First-principles data

Calculations on OsB4 in P42/nmc (temperature: 300) with HSE06 yield a lattice thermal conductivity in its best direction at 300 K by the Boltzmann equation in HSE06 of 89.55 W/(m K), a mean lattice thermal conductivity with one isotope of each element at 300 K by the Boltzmann equation in HSE06 of 94.29 W/(m K), a share of the heat-carrying phonons' scattering that is by four-phonon collisions at 300 K by the Boltzmann equation in HSE06 of 0.7 %, a free path beyond which half of the heat is carried at 300 K by the Boltzmann equation in HSE06 of 307.2 nm, a lattice thermal conductivity along a at 300 K by the Boltzmann equation in HSE06 of 89.55 W/(m K) and a lattice thermal conductivity along b at 300 K by the Boltzmann equation in HSE06 of 89.55 W/(m K).
With r²SCAN, we obtain for BeB2O4 in R-3 a formation energy of -2.71 eV per atom.
With r²SCAN, we obtain for CaCuB3As in I4/mmm a magnetic moment of 0.00 μB per atom.
With r²SCAN, we obtain for the (0001) surface of CdZnMo2N4 in P-3m1 a surface energy of 0.75 J/m².
Calculations on tetragonal Cu4Li2Te8TiW in I-4m2 with HSE06 yield a theoretical band gap of 0.91 eV.
Calculations on SrBr2 in Pbca with r²SCAN yield a density-of-states mass of the electrons of 0.33 mₑ, a density-of-states mass of the holes of 10.60 mₑ, an electrons' least distance to the next band, among the states near their edge of 0.50 eV, an electron mass in the lightest direction of 0.32 mₑ, an electron mass in the heaviest direction of 0.35 mₑ and a distance from the electrons' edge to the other spin's of 0.00 eV.
Calculations on hexagonal titanium monoselenide (TiSe) in P-6m2 with r²SCAN+D4 yield a bulk modulus of 126 GPa.
Calculations on KBaTiNbO6 in Pm with HSE06 yield a theoretical band gap of 3.53 eV.
Calculations on monoclinic As2Ge2Te5 in Cm with HSE06 with spin-orbit coupling yield an overall share of the conduction edge's spins on one axis in HSE06 of 91 %, a valley splitting of the valence edge in HSE06 of 77 meV and an excess of the least direct gap over the band gap with spin-orbit coupling in HSE06 of 0.26 eV.
Calculations on orthorhombic Fe2MnO5 in Cmcm with r²SCAN+U yield a theoretical least direct gap of 1.68 eV.
With r²SCAN, from the Fermi surface, we obtain for tetragonal Al4Si in I4/m a mean plasma frequency of 11.36 eV.
With r²SCAN, we obtain for the hexagonal B6ScTi2 (10-11) surface in P6/mmm a work function of 3.69 eV.
Calculations on trigonal HNV2 in P-3m1 with PBEsol yield a density of 6.08 g/cm³ and a states at Fermi level of 0.65 per eV per atom.
With r²SCAN+rVV10, for the best-conducting or the mean polarisation, we obtain for orthorhombic LaO3Sr2 in Immm an energy of the lowest plasmon for the best-conducting or the mean polarisation of 2.06 eV.
Calculations on orthorhombic AgAu2K2 in Immm (spin-orbit: if heavy) with the Boltzmann equation for a metal (on r²SCAN's electron-phonon coupling, with PBEsol's spin-orbit correction) yield a phonon-limited resistivity at 300 K in r2SCAN, with any correction for spin-orbit coupling of 12.40 μΩ cm, a phonon-limited resistivity at 300 K along the best direction in r2SCAN, with any correction for spin-orbit coupling of 6.98 μΩ cm, a ratio of the highest to the lowest resistivity by direction in r2SCAN, with any correction for spin-orbit coupling of 6.18, a mean free path of electrons at 300 K in r2SCAN, with any correction for spin-orbit coupling of 19.4 nm, a Drude lifetime of the electrons at 300 K in r2SCAN, with any correction for spin-orbit coupling of 20.6 fs and a resistivity at 300 K of a square wire 8 nm wide in r2SCAN, with any correction for spin-orbit coupling of 14.4 μΩ cm.
Calculations on Sn5Sb6 in P4/nmm with r²SCAN yield a spin polarisation of the current, negative for the minority spin of 0.00 %, a lowest plasma frequency of any direction of 2.48 eV, a highest plasma frequency of any direction of 8.50 eV, a resistivity times mean free path of 13.3 10⁻¹⁶ Ω m², a resistivity times mean free path, along the best axis of 9.4 10⁻¹⁶ Ω m² and a resistivity times mean free path, along the worst axis of 87.7 10⁻¹⁶ Ω m².
With r²SCAN, we obtain for the (110) surface of Ta2VRe2 in I4/mmm a surface energy of 3.21 J/m².
With r²SCAN+D4, we obtain for rhombohedral OSb2Te2 in R-3m a density of 6.48 g/cm³.
With r²SCAN+rVV10, we obtain for the monoclinic AlBi2Cs3 (011) surface in P21/c a surface energy of 0.23 J/m².
With AMSET without the carriers' screening of phonons (r²SCAN's bands fitted to HSE06's, with spin-orbit coupling), we obtain for orthorhombic AgCd2Te4Tl in Pmn21 (temperature: 300, bands: hse06, carriers: electrons, doping: 19) a mobility of electrons at 300 K by AMSET of 1486 cm²/(V s), a mobility of electrons at 300 K by AMSET along the second-best axis of 1494 cm²/(V s), a share of polar phonons in the pure crystal's scattering of electrons at 300 K of 97 %, a rate at which polar phonons scatter electrons in the pure crystal at 300 K of 15.7 per ps, a mobility with 10¹⁹ electrons per cm³ at 300 K by AMSET of 508 cm²/(V s) and a conductivity with 10¹⁹ electrons per cm³ at 300 K by AMSET of 814 S/cm.
With r²SCAN's bands with HSE06's correction to the gap (with spin-orbit coupling), we obtain for Sc2OSe2 in C2/m (temperature: 300, carriers: electrons, doping: 19) a theoretical band gap with spin-orbit coupling of 1.17 eV.
With HSE06, we obtain for CaSnO3 in Cmcm a theoretical least direct gap of 4.33 eV.
Calculations on tetragonal N5TiZr4 in I4/m with r²SCAN yield a shear modulus of 159 GPa and a Young's modulus of 396 GPa.
With Boltzmann equation in r²SCAN+U, we obtain for Tl2Ti2GeMoO10 in Pna21 (temperature: 300) a mean width of the phonons, as a share of their frequency, in r2SCAN+U at 300 K of 5.2 % and a share of the lattice thermal conductivity that is tunnelling between modes in r2SCAN+U at 300 K of 72 %.